DFT results

titanium silicide Ti3Si (space group Pm-3n) / LDA / ρ_calc: 4.89 g/cm3 / D(EF): 1.42 per eV per atom